First-principles data

rhombohedral Ta$_{4}$Mo$_{3}$ (R$\bar{3}$m, rhombohedral) | optB88-vdW (remark: doubtful: it includes the strain energy of another functional's geometry) | enthalpy of formation: -0.18 eV per atom
rhombohedral YNi$_{4}$Ga$_{2}$Al (R$\bar{3}$m, rhombohedral) | SevenNet-l3i5 (machine-learned potential) | enthalpy of formation: -0.56 eV per atom
rhombohedral Y$_{2}$VRh$_{3}$ (R$\bar{3}$m, rhombohedral) | PET-OMAD-S (machine-learned potential) | enthalpy of formation: -0.67 eV per atom
monoclinic GdCoBC (Cc, monoclinic) | PET-OMat-S (machine-learned potential) | enthalpy of formation: -0.37 eV per atom
MoWPt6Cu4 (I4/mmm) | PBEsol | enthalpy of formation: -0.24 eV per atom
trigonal RuPt$_{2}$O$_{6}$ (P$\bar{3}$1m, trigonal) | optB88-vdW | enthalpy of formation: -0.80 eV per atom
Ti3W4 (Fmm2) | r²SCAN+rVV10 | enthalpy of formation: 0.02 eV per atom
tetragonal ReGaSi (P4/nmm, tetragonal) | PET-OMat-S (machine-learned potential) | enthalpy of formation: -0.29 eV per atom